First-principles data

DFT-PBEsol run on NiMn3 (P63/mmc) finished: cell volume per atom = 10.2 A^3/atom
DFT-r2SCAN run on Sn2AuCo3 (P-3m1) finished: cell volume per atom = 14.8 A^3/atom
PET-OMAD-S (machine-learned potential) run on SnZn2SiP4 (C2) finished: cell volume per atom = 20.4 A^3/atom
rev-vdW-DF2 run on In4SeS3 (P1) finished: cell volume per atom = 24.5 A^3/atom
DFT-PBEsol run on Zn2IrTa (I-4m2) finished: cell volume per atom = 14.6 A^3/atom
AM05 run on HgAgSCl (Pmma) finished: cell volume per atom = 25.6 A^3/atom
PET-OMAD-S (machine-learned potential) run on LaNa3As2 (C2/m) finished: cell volume per atom = 23.7 A^3/atom
DFT-PBEsol run on Hg2AgYb3Ge3 (Amm2) finished: cell volume per atom = 21.0 A^3/atom
DFT-PBEsol run on PtCo4Fe (P6/mmm) finished: cell volume per atom = 11.5 A^3/atom
DFT-PBEsol run on Sc3Ca5 (Cmmm) finished: cell volume per atom = 32.2 A^3/atom
DFT-PBEsol run on Zr12C6As2PSe3 (P-62m) finished: cell volume per atom = 15.9 A^3/atom
vdW-DF2 run on MgCaB8 (Pmn21) finished: cell volume per atom = 9.6 A^3/atom